Simulation summary

the fcc Cu Σ9 (221)[1-10] symmetrical tilt grain boundary containing Mn (occupying Cu lattice sites, 2.61 solutes per nm²) was studied in LDA + Landauer transport (remark: the same calculation in r2SCAN missed its lab check on pure metals' clean boundaries; the functionals differ widely on the added resistance; what a magnetic solute adds depends strongly on the functional; may not be converged), where its specific resistance for spin-up electrons equals 0.512 fΩ m² and its RA_↓ equals 0.816 fΩ m².